Computed values

| Compound | Case | Method | Remark | Zn 1s binding energy shift in the initial-state approximation, relative to the Zn mean in the pristine film [eV] | Initial-state zinc 1s core-electron binding energy minus that of the same atom without the defect [eV] |
|---|---|---|---|---|---|
| a-InGaZnO4 | Zn atom (bonded to 4 O; 3.44 Å from the defect) at interstitial H (charge -1; as a hydroxyl; nearest metals Ga at 2.2 Å, Zn at 2.4 Å, Ga at 2.4 Å, In at 2.9 Å and Ga at 3.0 Å) | r2SCAN | not checked against measurements; a learned potential made the glass; metals trap two of the electrons, and in HSE06 such forms are almost never as stable as charge +1; includes a lasting rearrangement of the glass; without the cell's charged background, about 0.2 eV higher per unit of positive charge; with the core hole its sign may differ | -0.43 | -0.10 |